Simulation summary

- hydroxyl-covered β-Ga₂O₃(010) slab with 5.8 terminal and 5.8 bridging OH per nm² of surface, surface Ga atom (bonded to 5 O, and to C of the adsorbate; 1.6 Å below the adsorbate-free surface's top heavy atom) beside the adsorbed product of the step O-GaMe2* → O-Ga(CH2)* + CH4 (earlier: GaMe3 binds at O-H and loses Me as CH4), adsorbed at an areal density of 0.73/nm²: HSE06 ΔSCF on r2SCAN+rVV10 geometries (remark: its lab check passed, but had no case like this; the product may have lower forms) ΔBE(Ga 2p3/2) vs. the substrate peak -0.35 eV